Computed values

crystal; space group; theory; B0 [GPa]
K2CdPb; Cmcm; r2SCAN; 14